First-principles data

Within r2SCAN, an In atom (bonded to 6 O at 2.10 to 2.29 Å) in amorphous oxide of In and Ga in the atomic ratio 2:1 (defect-free, melt-quenched sample 8) (remark: such values missed their lab check, which had only other elements; a learned potential made the glass) is found to have a ¹¹⁵In NMR quadrupolar coupling parameter C_Q of 170 MHz and an electric-field-gradient (EFG) asymmetry η of 0.71.